First-principles data

## a regular Hf-O bond near the interface of HfO2 on In-terminated InAs(001), 3.2 Å into the amorphous HfO2 from interface 1, the upper cation-terminated (001) face of InAs against HfO2, total charge 0, reaction: among the atoms of Hf-O + H2, a step that breaks In-O, In-O, O-Hf, O-Hf, Hf-O and H-H and forms In-O, In-H, O-Hf, O-H, O-Hf, Hf-O and Hf-O
RPBE results
remark: one path at one site in one model; a more direct path may be much lower; not checked against measurements
energy of the transition state with respect to the neutral site plus free H₂: 1.44 eV

## regular Si-O bond near the interface of SiO2 on relaxed Si0.25Ge0.75(001), 2.1 Å into the amorphous SiO2 from interface 1, total charge 0, reaction: among the atoms of Si-O + H2, a step that breaks Si-O and H-H and forms Si-H and O-H
r2SCAN+rVV10 results
remark: one path at one site in one model; a more direct path may be much lower; not checked against measurements
energy of the transition state with respect to the neutral site plus free H₂: 2.96 eV

## regular Al-O bond near the interface of SiO₂ on the polar faces of Al₀.₂₅Ga₀.₇₅N, 0.1 Å into the amorphous SiO2 from interface 1, the metal face, (0001), of Al0.25Ga0.75N against SiO2, total charge 0, reaction: Al-O + H2 → Al-H + H-O
DFT (r2SCAN) results
remark: one path at one site in one model; not checked against measurements
energy of the transition state with respect to the neutral site plus free H₂: 0.75 eV
relative energy of the final state (zero: separated neutral site and H₂ gas molecule): 0.69 eV

## S vacancy near the a-HfO₂/monolayer-MoS₂ interface, 1.5 Å into the monolayer MoS2 from interface 2, total charge 0, reaction: the S vacancy + H2 → 2 H on its cations
r2SCAN+rVV10 results
remark: one path at one site in one model; a lower spin state wasn't relaxed; not checked against measurements
energy of the transition state with respect to the neutral site plus free H₂: 0.67 eV